DFT results

## MgLa3O (Pm-3m)
MACE-MPA-0 (machine-learned potential) results
longitudinal wave velocity of the polycrystalline aggregate: 3.947 km/s
isotropic aggregate VS: 2.195 km/s
θD^el: 244.0 K

## Sr2CaZr3O9 (Pm)
DFT-LDA results
remark: doubtful: it includes the strain energy of another functional's geometry
ΔHf: -3.87 eV per atom